| Compound | Symmetry | Case | Theory | Remark | Result |
|---|---|---|---|---|---|
| cubic Cr$_{2}$CoO$_{4}$ | F-43m | -2.25% biaxial strain in (111), no Poisson relaxation | rigid-ion Morse (force field) | - | strain energy E$_{s}$ 14.85 meV/atom; average in-plane stress (tensile positive) -10.57 GPa |
| tetragonal NbZrPb$_{2}$O$_{6}$ | P4mm | (001) biaxial strain, ε = +1.2% | SevenNet-l3i5 (machine-learned potential) | - | strain energy E$_{s}$ 2.876 meV/atom; average in-plane stress (tensile positive) 2.661 GPa |
| BaPd2PAs | P4/mmm | +2% biaxial strain in the (001) plane | MACE-MPA-0 (machine-learned potential) | - | strain energy E$_{s}$ 4.064 meV/atom; average in-plane stress (tensile positive) 1.472 GPa |
| orthorhombic Si$_{3}$C$_{2}$Ge | Imm2 | (001) biaxial strain, ε = -4.5% | DFT (PBEsol) | doubtful | strain energy E$_{s}$ 51.62 meV/atom |
| orthorhombic GeHf$_{2}$O$_{6}$ | C222 | +2% biaxial strain in (100), no Poisson relaxation | DFT (PBE) | - | strain energy E$_{s}$ 8.982 meV/atom; average in-plane stress (tensile positive) 3.269 GPa |
| orthorhombic SnMg$_{14}$Sb | Amm2 | +2.4% biaxial strain in (001), no Poisson relaxation | DFT (PBEsol) | doubtful | strain energy E$_{s}$ 7.762 meV/atom |
| β-Ge$_{3}$N$_{4}$ | - | -4.5% biaxial strain in (0001), no Poisson relaxation | CHGNet 0.3.0+D3(BJ) (machine-learned potential) | - | strain energy E$_{s}$ 66.95 meV/atom; average in-plane stress (tensile positive) -19.87 GPa |
| monoclinic In$_{3}$AlSc$_{2}$Y$_{2}$N$_{8}$ | P2 | +0.75% axial strain in the [001] direction | DFT (PBE) | - | strain energy E$_{s}$ 0.601 meV/atom; applied uniaxial stress (σ > 0 for tension) 2.015 GPa |
| zinc blende CdTe | F-43m | -1% axial strain in the [001] direction | Stillinger-Weber (force field) | - | strain energy E$_{s}$ 0.347 meV/atom; applied uniaxial stress (σ > 0 for tension) -0.321 GPa |
| tetragonal Cd$_{2}$SSe | P-4m2 | (001) biaxial strain, ε = -1.5% | PET-OMat-S (machine-learned potential) | - | strain energy E$_{s}$ 1.835 meV/atom; average in-plane stress (tensile positive) -0.713 GPa |
| HfSn2GeO8 | Cmm2 | +3% uniaxial strain along [100], other dimensions held | MACE-MPA-0 (machine-learned potential) | - | strain energy E$_{s}$ 11.35 meV/atom; applied uniaxial stress (σ > 0 for tension) 9.816 GPa |
| cubic GaAs | - | +2% axial strain in the [111] direction | MACE-MPA-0 (machine-learned potential) | - | strain energy E$_{s}$ 3.199 meV/atom; applied uniaxial stress (σ > 0 for tension) 2.153 GPa |
| VMo4 | Fmmm | -4.5% uniaxial strain along [100], other dimensions held | PET-OMAD-S (machine-learned potential) | - | strain energy E$_{s}$ 41.70 meV/atom; applied uniaxial stress (σ > 0 for tension) -20.93 GPa |
| orthorhombic MoNb$_{3}$Se$_{8}$ | Pmm2 | (010) biaxial strain, ε = -3% | DFT (PBE) | doubtful: it includes the strain energy of another functional's geometry | strain energy E$_{s}$ 29.17 meV/atom |
| tetragonal CdRbSb | P4/nmm | +2.4% biaxial strain in (001), no Poisson relaxation | DFT (PBEsol) | doubtful | strain energy E$_{s}$ 5.765 meV/atom |
| trigonal ZnCdS$_{2}$ | P3m1 | (0001) biaxial strain, ε = +2% | DFT (PBEsol) | - | strain energy E$_{s}$ 5.489 meV/atom; average in-plane stress (tensile positive) 2.146 GPa |
| Ge4Si3C | Cm | -1.2% biaxial strain in the (001) plane | PET-MAD-S 1.6 (machine-learned potential) | - | strain energy E$_{s}$ 2.999 meV/atom; average in-plane stress (tensile positive) -2.207 GPa |
| PbHfO3 | R3m | +1% biaxial strain in the (0001) plane | DFT (PBE) | - | strain energy E$_{s}$ 2.283 meV/atom; average in-plane stress (tensile positive) 2.694 GPa |
| VF2Cl | P4/mmm | +0.5% biaxial strain in the (110) plane | PET-OMat-S (machine-learned potential) | - | strain energy E$_{s}$ 0.309 meV/atom; average in-plane stress (tensile positive) 0.553 GPa |
| LuYCl$_{6}$ | - | atomically thin sheet, both in-plane lattice constants changed by +1.5% | r2SCAN meta-GGA | - | strain energy E$_{s}$ 1.964 meV/atom; average in-plane stress σ$_{2D}$ (+ tensile, − compressive) 0.407 N/m |
| Cd4SeTe3 | R3m | +3% biaxial strain in the (10-10) plane | bond-order (force field) | - | strain energy E$_{s}$ 11.77 meV/atom; average in-plane stress (tensile positive) 1.921 GPa |
| trigonal ZnMgO$_{2}$ | P3m1 | (11-20) biaxial strain, ε = -0.75% | rigid-ion Morse (force field) | - | strain energy E$_{s}$ 0.521 meV/atom; average in-plane stress (tensile positive) -0.921 GPa |
| MoSeTe | P-6m2 | +1.2% biaxial strain in the (0001) plane | rev-vdW-DF2 | - | strain energy E$_{s}$ 3.438 meV/atom; average in-plane stress (tensile positive) 2.075 GPa |
| Sr2ZrTiO6 | Fm-3m | +1% biaxial strain in the (111) plane | PET-OMat-S+D3(BJ) (machine-learned potential) | - | strain energy E$_{s}$ 2.490 meV/atom; average in-plane stress (tensile positive) 3.003 GPa |
| GaAlN2 | Pmn21 | -0.8% biaxial strain in the (001) plane | SevenNet-0+D3(BJ) (machine-learned potential) | - | strain energy E$_{s}$ 1.900 meV/atom; average in-plane stress (tensile positive) -3.502 GPa |
| β-FeB | Pnma | +2.4% biaxial strain in (001), no Poisson relaxation | DFT (PBE) | doubtful | strain energy E$_{s}$ 17.48 meV/atom |
| rhombohedral Nb$_{2}$Li$_{16}$N$_{8}$O | R-3 | (11-20) biaxial strain, ε = -1.5% | DFT (PBE) | - | strain energy E$_{s}$ 2.456 meV/atom; average in-plane stress (tensile positive) -2.689 GPa |
| cubic Ca$_{3}$CTe | Pm-3m | -2.25% axial strain in the [001] direction | RPBE | - | strain energy E$_{s}$ 3.966 meV/atom; applied uniaxial stress (σ > 0 for tension) -2.098 GPa |
| Pb3ZrNb2O9 | Cmmm | +0.8% biaxial strain in the (001) plane | PET-OMat-S (machine-learned potential) | - | strain energy E$_{s}$ 1.859 meV/atom; average in-plane stress (tensile positive) 2.562 GPa |
| monoclinic Ge$_{3}$Si | C2/m | (001) biaxial strain, ε = -1% | DFT (PBEsol) | - | strain energy E$_{s}$ 2.145 meV/atom; average in-plane stress (tensile positive) -1.575 GPa |
| CoNiSi2 | Pmn21 | +1% biaxial strain in the (001) plane | GFN1-xTB (tight binding) | - | strain energy E$_{s}$ 1.985 meV/atom; average in-plane stress (tensile positive) 1.937 GPa |
| trigonal Te | - | (0001) biaxial strain, ε = -3% | PBE+D3(BJ) | - | strain energy E$_{s}$ 9.051 meV/atom; average in-plane stress (tensile positive) -1.629 GPa |